Simulation summary

HSE03 gives NaSi3Ge3 (space group Cmc2_1) (remark: doubtful: the cell and its end members may not have kept one structure) an energy of mixing from NaSi6 and NaGe6 in the Cmcm structure of 22.64 meV/atom.